Computed values

Al$_3$YN$_4$ (Cm), point defect $\mathrm{Ce_{Y}}$, an ordered alloy by DFT (r2SCAN) -> nearest-neighbor Ce-N distance (charge state 0) 2.17 angstrom, Ce displacement from the ideal lattice site, charge state 0 0.03 angstrom
Si2CN4 (Aea2), Ce on C's site by DFT (r2SCAN) (remark: this charge state isn't settled) -> nearest-neighbor Ce-N distance (charge state 0) 1.94 angstrom, Ce displacement from the ideal lattice site, charge state 0 1.60 angstrom, nearest-neighbor Ce-N distance (charge state -1) 2.01 angstrom, Ce displacement from the ideal lattice site, charge state -1 1.83 angstrom, nearest-neighbor Ce-N distance (charge state -2) 2.09 angstrom, Ce displacement from the ideal lattice site, charge state -2 1.87 angstrom